DFT results

an extra H atom in amorphous Ru80P20, in one cell, at the most stable site, with nearby atoms Ru 1.81, Ru 1.87, Ru 1.90, Ru 2.08 Å away | DFT (r2SCAN) (remark: a learned potential made the glass) | vibrational frequency of H in the fixed host (lowest of three modes) 635 cm⁻¹ | vibrational frequency of H in the fixed host (middle of three modes) 990 cm⁻¹ | vibrational frequency of H in the fixed host (highest of three modes) 1171 cm⁻¹